Q: What does ωB97M-V//PBE0-D3(BJ) in PySCF give for the gas-phase reaction Rh(allyl)(C2H4)2 + H2 → RhH(C2H4)2 + propene (remark: not checked against measurements; the saddle lies below the separated products; oxidative addition wasn't searched)?
A: The enthalpy of activation, ΔH‡, at T = 298 K for a single step, with separated reactants as the zero of enthalpy is 48.8 kJ/mol.

Task: estimate the CCSD(T)//ωB97X-D3(BJ) result for the gas-phase silylation GeH4 + Si2H6 → GeH3SiH3 + SiH4 (remark: not checked against measurements; its basis overbinds saddles with such heavy atoms, so the barrier is probably too low).
Answer: H(TS) − H(separated reactants) at 298 K on the singlet (S = 0) surface 303.5 kJ/mol

Task: estimate the ωB97M-V//ωB97X-D3(BJ) result for the gas-phase ligand-exchange reaction RuF5 + Si2H6 → RuHF4 + SiH3SiH2F (remark: not checked against measurements).
Answer: enthalpy of activation at 298 K relative to the separated reactants on the quartet path -61.0 kJ/mol

Q: What does ωB97M(2)//PBE0-D3(BJ) give for the gas-phase reaction ZnH(vinyl) → ZnH2 + C2H2 (remark: not checked against measurements)?
A: The enthalpy of activation at 298 K (one step) is 229.0 kJ/mol.

Task: estimate the ωB97M(2)//ωB97M-V result for the gas-phase reaction AlBr3 + H2S → AlBr2(SH) + HBr (remark: not checked against measurements; the saddle lies below the separated products; the barrier from the reactants' complex may be much higher).
Answer: enthalpy of activation, ΔH‡, at T = 298 K for a single step, with separated reactants as the zero of enthalpy 22.4 kJ/mol

Task: estimate the r2SCAN-D4//PBE0-D3(BJ) result for the gas-phase reaction TeH(iPr) → TeH2 + propene (remark: not checked against measurements).
Answer: enthalpy of activation at 298 K (one step) 170.6 kJ/mol

Task: estimate the r2SCAN-D4//PBE0-D3(BJ) result for the gas-phase reaction SiMe3Cl + NH3 → SiMe2Cl(NH2) + CH4 (remark: not checked against measurements; the barrier from the reactants' complex may be much higher).
Answer: enthalpy of activation, ΔH‡, at T = 298 K for a single step, with separated reactants as the zero of enthalpy 210.5 kJ/mol

Q: What does CCSD(T)//ωB97X-D3(BJ) give for the gas-phase reaction HF + SiH(NH2)3 → H2 + SiF(NH2)3 (second reactant: a molecular model of a hydride on nitride; surface modeled: silicon nitride) (remark: not checked against measurements)?
A: The H(TS) − H(separated reactants) at 298 K on the singlet (S = 0) surface is 90.1 kJ/mol.